Simulation summary

r2SCAN meta-GGA gives an O atom (of a hydroxyl; neighbours Zn at 1.90 Å (which has 4 O), In at 2.15 Å (5 O); H at 0.989 Å; 0.99 Å from the defect) at interstitial H (charge -1; as a hydroxyl; nearest metals Zn at 2.6 Å, In at 2.8 Å, In at 2.8 Å, Zn at 2.9 Å and Zn at 3.1 Å) in low-density amorphous structure of InGaZnO₄ at 4.75 grams per cubic centimetre (remark: not checked against measurements; a learned potential made the glass; it may ionize in a larger cell; metals trap two of the electrons, and in HSE06 such forms are almost never as stable as charge +1; without the cell's charged background, about 0.2 eV higher per unit of positive charge; with the core hole its sign may differ) an initial-state O 1s binding-energy shift (relative to its element's mean in the defect-free film) of -0.40 eV and an initial-state O 1s binding-energy shift (relative to the same atom without the defect) of 0.36 eV.